First-principles data

## half-Heusler TaCoSn, lead on the tin site, 1 in 8
DFT (LDA) results
calculated widest gap near the Fermi level: 1.050 eV
calculated gap between filled and empty levels: 1.050 eV

## LaTlI, Sr substituting for La in a sheet, 1 in 8
PBEsol+D3 results
remark: doubtful
calculated widest gap near the Fermi level: 0.403 eV

## BaHBr$_{2}$ [#10]
DFT-PBEsol results
calculated widest gap near the Fermi level: 4.608 eV
calculated gap between filled and empty levels: 4.608 eV

## Sc3InGa2N6 [Pm]
MVS results
calculated widest gap near the Fermi level: 1.389 eV
calculated gap between filled and empty levels: 1.389 eV

## RaCuB$_{2}$O$_{5}$ [#5], aluminum on the copper site, 20% Al
DD-r²SCANH results
remark: doubtful: the cell's symmetry or starting geometry may have kept it from a lower structure
calculated widest gap near the Fermi level: 3.071 eV

## M'-LuTaO4 [P2/c]
HSEsol results
calculated widest gap near the Fermi level: 5.581 eV
calculated gap between filled and empty levels: 5.581 eV

## NaCl-type gallium mononitride, hafnium on the gallium site, 1 in 27
TM results
calculated widest gap near the Fermi level: 1.018 eV
calculated gap between filled and empty levels: 0.000 eV
observed: undoped GaN (hexagonal, P63mc): band gap 3.5 eV (0 K)

## Ga$_{3}$Al$_{3}$P$_{5}$As [#3], neutral antisite gallium on the aluminum sublattice (next to 4 P), 24-atom cell
DD-RSH-CAM+SOC results
calculated widest gap near the Fermi level: 2.177 eV
calculated gap between filled and empty levels: 2.177 eV